DFT results

r2SCAN gives Ca1 O6 Sb1 Sr2 [P2_1/c] a ρλ figure of merit along the worst transport axis of 157 ×10⁻¹⁶ Ω m² and a charge-current spin polarization P_j of -100 %.
r2SCAN gives Cu1 La2 Pd1 Si2 [P-6m2] a ρλ figure of merit along the worst transport axis of 406 ×10⁻¹⁶ Ω m².
r2SCAN predicts that RbTlNpF6 [P-31c] has a DOS effective mass m_d* of the conduction band of 33 m0, an effective density of states for electrons at room temperature of 4.8e+21 per cm³, an energy of the next same-spin conduction band above the lowest conduction band of 0.00 eV, a density-of-states mass m_d* for holes of 24 m0, an effective density of states at the valence band edge at room temperature of 2.9e+21 per cm³ and a ΔE to next VB (same spin) of 0.00 eV.
r2SCAN predicts that Co3 Fe5 [Imm2] has a d_NN(Co–Co) of 2.44 Å, a d_NN(Fe–Co) of 2.44 Å and a d_NN(Fe–Fe) of 2.45 Å.